DFT results

Task: estimate the ωB97M-V//r2SCAN+rVV10 result for PH$_{3}$ adsorbed on silanol-terminated α-cristobalite SiO$_{2}$(101), 4.9 single (non-geminal) silanols per nm² (intact molecule, surface coverage 0.61 nm^-2) (remark: the same calculation in r2SCAN+rVV10 missed its lab check).
Answer: adsorption energy (negative if bound) -0.32 eV

Task: estimate the rev-vdW-DF2//r2SCAN+rVV10 result for HBr on F-terminated monoclinic HfO$_{2}$(-111), 18.3 F per nm² (intact molecule, surface coverage 0.76 nm^-2) (remark: not checked against measurements; the surface is metastable, as it has a lower form).
Answer: adsorption energy (negative if bound) -0.25 eV

Q: What does HSE06-D3//r2SCAN+rVV10 give for benzene adsorbed on bare α-Al2O3(0001) (coverage 0.73 per nm², intact)?
A: The adsorption energy (negative if bound) is -1.15 eV.

Q: What does ωB97M-V//r2SCAN+rVV10 give for SiF$_{4}$/Ge(100)-(2×1)-H (one H bonded to each dimer atom) (intact molecule, surface coverage 0.78 nm^-2) (remark: not checked against measurements)?
A: The adsorption energy (negative if bound) is -0.28 eV.

Task: estimate the r2SCAN+rVV10 result for MgCp2 adsorbed on Ru(0001), with a quarter layer of O in hcp hollows (2×2) (intact molecule, surface coverage 0.99 nm^-2) (remark: not checked against measurements; partly dissociated, with a bond stretched by over 18%).
Answer: adsorption energy (negative if bound) -1.98 eV

Task: estimate the r2SCAN+rVV10 result for RuCp2 adsorbed on Si(100)-(2×1), with one OH and one H on each dimer, and every OH on the same side of the row (intact molecule, surface coverage 0.85 nm^-2) (remark: not checked against measurements).
Answer: adsorption energy (negative if bound) -0.85 eV

Task: estimate the r2SCAN+rVV10 result for SiH$_{3}$Cl adsorbate on a clean RuAl(110) substrate (intact molecule, surface coverage 1.00 nm^-2) (remark: this method missed its lab check; at best metastable, as a reacted form is lower in r2SCAN+rVV10).
Answer: adsorption energy (negative if bound) -0.61 eV

Q: What does optB88-vdW//rev-vdW-DF2 give for NH3 adsorbed on Ir(111) precovered with 13.6 F per nm² (1.03 nm² cell) (remark: the same calculation in rev-vdW-DF2 missed its lab check on clean surfaces)?
A: The adsorption energy (negative if bound) is -3.07 eV and the change in adsorption energy from the clean surface (positive if weaker) is -1.80 eV.

Q: What does RPBE//rev-vdW-DF2 give for CH2CO adsorbed on Si-terminated CoSi2(111) (remark: the same calculation in rev-vdW-DF2 missed its lab check)?
A: The adsorption energy (negative if bound) is -0.92 eV and the formation energy (against CH4(g), H2O(g) and H2(g)) is 3.03 eV.

Q: What does optB88-vdW//rev-vdW-DF2 give for the SiH$_{3}$Br/Mo(111) adsorption system (remark: the same calculation in rev-vdW-DF2 missed its lab check)?
A: The adsorption energy (negative if bound) is -2.01 eV and the formation energy (against SiH4(g), HBr(g) and H2(g)) is -2.77 eV.

Q: What does r2SCAN+rVV10 give for Hf(NEtMe)4 adsorbed on TiN(111), with a full layer of O in the places of the next N (intact molecule, surface coverage 0.68 nm^-2) (remark: not checked against measurements; an idealized termination; a bond of the surface opens)?
A: The adsorption energy (negative if bound) is -2.08 eV.

Q: What does r2SCAN+rVV10 give for SiMe3Cl adsorbed on bare Si0.5Ge0.5(100), with buckled dimers (p(2×2)) (intact molecule, surface coverage 0.82 nm^-2) (remark: this method missed its lab check; one random arrangement of the alloy; at best metastable, as a reacted form is lower in r2SCAN+rVV10)?
A: The adsorption energy (negative if bound) is -0.68 eV.

Task: estimate the r2SCAN+rVV10//rev-vdW-DF2 result for atomic fluorine adsorbed on Al-terminated Al$_{3}$Ti(110) (remark: the same calculation in rev-vdW-DF2 missed its lab check).
Answer: adsorption energy (negative if bound) -5.25 eV and formation energy (against HF(g) and H2(g)) -1.58 eV

Task: estimate the ωB97M-V//r2SCAN+rVV10 result for H2S adsorbed on GaAs(100)-(2×2), ending in As-S pairs (intact molecule, surface coverage 0.78 nm^-2) (remark: not checked against measurements).
Answer: adsorption energy (negative if bound) -0.42 eV

Task: estimate the HSE06-D3//r2SCAN+rVV10 result for CH4 adsorbed on β-Si3N4(0001) with 6.0 OH and 6.0 NH per nm² (coverage 0.67 per nm², intact) (remark: not checked against measurements; the surface is metastable, as it has a lower form).
Answer: adsorption energy (negative if bound) -0.15 eV

Task: estimate the HSE06-D3//r2SCAN+rVV10 result for acetylacetone (enol) adsorbed on a free monolayer of WSe2 (intact molecule, surface coverage 0.66 nm^-2) (remark: not checked against measurements).
Answer: adsorption energy (negative if bound) -0.74 eV

Q: What does r2SCAN+rVV10 give for SOCl$_{2}$ adsorbed on the bare (111) facet of Rh (intact molecule, surface coverage 1.01 nm^-2) (remark: this method missed its lab check; at best metastable, as a reacted form is lower in r2SCAN+rVV10)?
A: The adsorption energy (negative if bound) is -1.59 eV.